First-principles data

PBE predicts that Ga4Al3P7 (space group R3m) (+1% biaxial strain in the (0001) plane) has a lattice constant a of 3.932 Å, a lattice constant c of 66.44 Å, a density of 3.229 g/cm³, a mean distance to the nearest neighbour of 2.386 Å, a shortest distance from Ga to its first shell of neighbours of 2.385 Å and a longest distance from Ga to its first shell of neighbours of 2.403 Å.
GFN1-xTB (tight binding) predicts that wurtzite GaP has a shear modulus (Hill average) of 39.51 GPa, a Young's modulus (Hill average) of 99.57 GPa, an energy relative to the zinc blende structure of 7.11 meV/atom, a Poisson's ratio (Hill average) of 0.260, a Vickers hardness (empirical estimate) of 5.967 GPa and a longitudinal speed of sound in a polycrystal of 5.729 km/s. Experimentally, GaP (F-43m) has a shear modulus of 56.5 GPa, a Poisson's ratio of 0.31 (single crystal) and a longitudinal speed of sound of 6.32 km/s (298 K). Experimentally, GaP (sphalerite, F-43m) has a Knoop hardness of 945 kgf/mm² (25 g load). Experimentally, GaP (zincblende, F-43m) has a Young's modulus of 142.9 GPa (isotropic polycrystal average).
SevenNet-0+D3(BJ) (machine-learned potential) gives Al3As2Sb (space group P3m1) an elastic constant C44 of 16.56 GPa, a Poisson's ratio (Hill average) of 0.340, a Vickers hardness (empirical estimate) of 3.374 GPa, a longitudinal speed of sound in a polycrystal of 4.839 km/s, a transverse speed of sound in a polycrystal of 2.380 km/s and an elastic Debye temperature of 273.1 K.
PBE gives ZnGeSi2N4 (space group I-4) (at 1.5 GPa) a density of states within about 0.2 eV of the Fermi level of 0.079 states/eV per atom.